{"compound": "MgSc2In", "space_group": "Fm-3m", "system": "Ca substitutional on Mg, 1 in 8", "method": "GGA-PBEsol", "DOS within ~0.4 eV of E_F [states/eV per atom]": 0.880}
{"compound": "BaLa8Ir4", "space_group": "C2/m", "method": "MACE-MPA-0 (machine-learned potential)", "B_0 [GPa]": 35}
{"compound": "TiTaPtAl3", "space_group": "Amm2", "method": "r²SCAN", "DOS within ~0.2 eV of E_F [states/eV per atom]": 0.425}
{"compound": "Sc2SbTe", "space_group": "R-3m", "system": "neutral Te-on-Sc antisite, 28-atom cell, from the pure elements", "method": "GGA-PBEsol", "formation energy [eV]": 3.2}
{"compound": "Y6Al2C", "space_group": "Fm-3m", "method": "HISS", "calculated energy band gap [eV]": 0.0}
{"compound": "Ba2GeO2S2", "space_group": "P2_1/m", "method": "MACE-MPA-0+D3(BJ) (machine-learned potential)", "remark": "without LO-TO splitting", "top zone-centre optical mode [cm⁻¹]": 667}
{"compound": "HfTiAsP", "space_group": "P-6m2", "system": "Sc substitutional on Hf, 1 in 8", "method": "r²SCAN", "DOS within ~0.4 eV of E_F [states/eV per atom]": 0.361}
{"compound": "CsAgSnCl6 (11-20) surface", "space_group": "P312", "system": "10.2 Å film", "method": "GGA-PBEsol", "calculated energy band gap [eV]": 1.4}
{"compound": "Mg2CdZnSe4 (11-20) surface", "space_group": "P3m1", "system": "6.3 Å film", "method": "PET-OMAD-S (machine-learned potential)", "surface energy per unit area [J/m²]": 0.4}
{"compound": "Sn6CGe5", "space_group": "P1", "method": "r²SCAN", "DOS within ~0.4 eV of E_F [states/eV per atom]": 0.159}
{"compound": "ZrNb2WN4 (11-20) surface", "space_group": "P3m1", "system": "5.9 Å film", "method": "optPBE-vdW", "calculated energy band gap [eV]": 0.0}
{"compound": "V5RhPt4", "space_group": "P4/mmm", "system": "Zn substituting for Pt (site 1 of 2), 12.5% Zn", "method": "r²SCAN", "lattice parameter along the a axis [angstrom]": 2.688, "cell length c [angstrom]": 19.17, "avg. dopant–NN distance (12 neighbors) [angstrom]": 2.705, "relative variation of the volume per atom [%]": -0.237}
{"compound": "CrPd3Cu3", "space_group": "P6_3/m", "method": "PET-OMat-S (machine-learned potential)", "remark": "not the ground state", "lowest zone-center optical phonon frequency (negative if imaginary) [cm⁻¹]": 75.87}
{"compound": "MnAg3Se4", "space_group": "I-42m", "system": "Re substitutional on Mn, 1 in 4", "method": "PBEsol+DMFT", "maximum PM-phase persistent d-shell moment [Bohr magnetons]": 3.825, "maximum instantaneous local moment of a d shell [Bohr magnetons]": 3.973}
{"compound": "Cu3TaSSe3", "space_group": "R3m", "method": "GGA-PBEsol", "heat of formation [eV per atom]": -0.5}
{"compound": "TaRh2", "system": "(001) film, about 12 Å thick, with Ir for the outermost Rh", "method": "HSE", "DOS within ~0.2 eV of E_F [states/eV per atom]": 0.330}
{"compound": "strontium digermanide (SrGe2)", "space_group": "Pnma", "system": "Ca substitutional on Sr (9-fold site), 1 in 8", "method": "r²SCAN", "energy of substitution [eV]": 0.2}
{"compound": "Al6P3As2Sb", "space_group": "Cm", "system": "neutral As-on-P antisite (site 2 of 3), 72-atom cell, from the pure elements", "method": "r²SCAN", "formation energy [eV]": 0.1}
{"compound": "BaIrRhO6", "space_group": "P312", "method": "GGA-PBEsol", "remark": "doubtful: the average over energy may be far from the value at the Fermi level itself, and can even change the other way", "DOS within ~0.4 eV of E_F [states/eV per atom]": 0.639}
{"compound": "BaPt2Cd4", "space_group": "P4_2/mnm", "system": "Mg substitutional on Cd, 1 in 16", "method": "GGA-PBEsol", "DOS within ~0.4 eV of E_F [states/eV per atom]": 0.349}
{"compound": "Ru4RhNi", "space_group": "P3m1", "method": "HSE", "DOS within ~0.2 eV of E_F [states/eV per atom]": 0.708}
{"compound": "Mg3Cd2HgS6", "space_group": "P3m1", "system": "Li substitutional on Hg, 1 in 4", "method": "GGA-PBEsol", "remark": "doubtful: the moment doesn't fit the electron count, so bands are partly filled on this k-mesh", "total spin magnetic moment of the cell [Bohr magnetons]": 0.555, "largest on-site spin moment [Bohr magnetons]": 0.089}
{"compound": "CrPd5P", "space_group": "P4/mmm", "system": "neutral Pd vacancy (12-fold site), 28-atom cell", "method": "MS-PBEl", "DOS within ~0.4 eV of E_F [states/eV per atom]": 0.625, "spin polarization P close to the Fermi level [%]": 63.48, "total spin magnetic moment of the cell [Bohr magnetons]": 13.81, "largest on-site spin moment [Bohr magnetons]": 3.416}
{"compound": "HfZr3S3Se5", "space_group": "Cm", "system": "Y substitutional on Zr (next to 2 S and 4 Se), 1 in 6", "method": "HSE06+D3(BJ)", "calculated widest gap in the density of states around E_F [eV]": 1.056, "calculated gap between the highest occupied and lowest unoccupied levels [eV]": 0.000}
{"compound": "HfFe2Ge (110) surface", "space_group": "Fm-3m", "system": "16.7 Å film", "method": "TASK", "remark": "doubtful", "net spin moment [Bohr magnetons per atom]": 1.0}
{"compound": "Zn2SSe", "space_group": "Pmc2_1", "system": "neutral Zn vacancy (site 4 of 4), 32-atom cell, from the pure elements", "method": "GGA-PBEsol", "formation energy [eV]": 3.5}
{"compound": "Ir5ZnAl4 (110) surface", "space_group": "P4/mmm", "system": "8.4 Å film", "method": "r2SCAN+D3(BJ)", "work function Φ [eV]": 5.1}
{"compound": "HfZr2TaS8", "space_group": "C2/m", "system": "Se substituting for S (site 3 of 4), 1 in 16", "method": "r2SCAN+D3(BJ)", "energy of substitution [eV]": 0.5}
{"compound": "Cu2Al3", "space_group": "P-3m1", "system": "Pb substitutional on Cu, 1 in 12", "method": "GGA-PBEsol", "energy of substitution [eV]": 3.3}
{"compound": "NaO", "space_group": "Cmce", "method": "HSE", "calculated minimum direct band gap [eV]": 4.649}
{"compound": "TiNb4 (100) surface", "space_group": "C2/m", "system": "13.4 Å film", "method": "N12", "work function Φ [eV]": 3.4}
{"compound": "Zr4CoGa (101) surface", "space_group": "P4/mcc", "system": "6.2 Å film", "method": "vdW-DF3-opt1", "DOS within ~0.2 eV of E_F [states/eV per atom]": 1.238}